Q: What does rev-vdW-DF2 give for a free-standing 2D crystal of PbBrI (P3m1) (1 layer)?
A: The cleavage energy is 0.18 J/m2.

Task: estimate the PBEsol result for hafnium-site molybdenum in HfZrTiN₃ (P3m1) (1 in 4).
Answer: lattice constant a 3.123 Å, lattice constant c 7.622 Å, mean distance from the doped site to its 6 nearest neighbours 2.237 Å and change in volume per atom -1.223 %